AlGaI8Li2 (space group C2, monoclinic), uniaxially strained by -1.5% along [001]
functional: PBEsol
calculated band-gap energy: 2.6 eV

ordered Cd0.25Hg0.75Te (space group P-4m2, tetragonal)
functional: PBEsol
enthalpy of formation: -0.2 eV/atom

In2GaAlP4 (space group P3m1), at 8 GPa
functional: r2SCAN+rVV10
calculated band-gap energy: 1.3 eV
measured: Al0.25Ga0.25In0.5P (alloy, F-43m) at ambient pressure: band gap 2.25 eV (disordered alloy, at direct-indirect crossover composition)

Al2InN4Sc (space group P2/m, monoclinic)
functional: r2SCAN
elastic Debye temperature θ_D: 800.4 K